Crystal; Symmetry; Case; Functional; Result
TaWMo; Fmm2; uniaxial [100] strain of +3%; DFT (PBE); "distance from molybdenum to the furthest atom in its first coordination sphere 2.812 Å; average strain perpendicular to the loading direction -0.843 %"
ordered W0.25Mo0.75O3; Pm; (001) biaxial strain, ε = +4.5%; rev-vdW-DF2; "distance from molybdenum to the furthest atom in its first coordination sphere 2.284 Å; strain component in the direction normal to (001) -5.956 %"
alpha-molybdenum trioxide; -; uniaxial [100] strain of +1%; rev-vdW-DF2; "distance from molybdenum to the furthest atom in its first coordination sphere 1.946 Å; average strain perpendicular to the loading direction -0.085 %"